{"formula": "tin zirconium lead oxide Sn2ZrPbO6", "sg": "P4mm", "case": "pressure: 5 GPa", "xc": "HSE06", "remark": "doubtful", "directional harmonic mean hole mass ⟨1/m_h*⟩⁻¹ [mₑ]": 0.688}
{"formula": "IrNi5", "sg": "P-62m", "xc": "PBEsol", "a-axis length [angstrom]": 4.334, "lattice parameter c [angstrom]": 4.104, "crystallographic density D_x [g cm⁻³]": 12.08, "average nearest-neighbour interatomic distance [angstrom]": 2.497, "minimum first-shell distance around Ni [angstrom]": 2.491, "longest Ni–neighbour distance in the first coordination sphere [angstrom]": 2.524}